| crystal | space group | functional | result |
|---|---|---|---|
| Ti8MoSi2 | C2/m, monoclinic | r2SCAN | states at the Fermi level per eV per atom of its element (Ti 3d) 0.90; states at the Fermi level per eV per atom of its element (Mo 4d) 0.75; states at the Fermi level per eV per atom of its element (Si 3p) 0.15 |
| KSeO2F | P21/m | r2SCAN | gap slope with pressure -96.6 meV/GPa; calculated gap slope with log volume 1.92 eV; calculated least direct gap slope with log volume 1.96 eV; hydrostatic bulk modulus 19.9 GPa |
| Ce2NiF10·8H2O | P21/c | r2SCAN+U+rVV10 | energy above hull 0.0 meV/atom; density 3.42 g/cm³ |
| YAgS2 | I4_1md, tetragonal | r2SCAN | formation energy -1.54 eV/atom |